Computed values

α-cristobalite SiO2(101) with 2.4 OSiMe3 and 2.4 OH per nm², Nb atom (bonded to 5 Cl, and to O of the surface) of intact adsorbed NbCl5, coverage 0.61 per nm² by r2SCAN ΔSCF on r2SCAN+rVV10 geometries (remark: not checked against measurements; one of several forms of this termination; less sure, as electrons probably drifted into a level that the hole pulls down; less sure for a transition metal in a compound) => core-level Nb 3d5/2 binding-energy shift (relative to Nb bonded to 5 Cl in gaseous NbCl5) -1.74 eV, final-state (screening) part of the Nb 3d5/2 shift (relative to Nb bonded to 5 Cl in gaseous NbCl5) -1.07 eV